MEAM (force field) gives Pt₂Al₃ (space group No. 164) a lowest optical-branch frequency at the BZ center (negative for an imaginary mode) of 141.2 cm-1.

revTPSS gives Ti₃NbAl₈ (space group No. 8) (remark: doubtful: it includes the strain energy of another functional's geometry) a heat of formation of -0.4 eV per atom.

PBEsol predicts that MgLa₂SiO₆ (space group No. 148) has an orientationally averaged effective hole mass (harmonic average) of 1.758 m_e, a GH of 59.01 GPa, a polycrystalline Young's modulus (Hill) of 159.4 GPa, an elastic constant C11 of 257.6 GPa and an elastic constant C12 of 163.6 GPa.

r²SCAN gives YScAl₄ (space group No. 51) a density of states N(E) averaged over approximately EF ± 0.4 eV of 0.510 states/eV per atom.